Calculated properties

Hf2ZrTiS2Se6 (Cm), -1.5% biaxial strain in the (100) plane | rev-vdW-DF2 | volume 23 Å3/atom
Ti2Ni2GeSi (P2_1/m) | LDA | volume 13 Å3/atom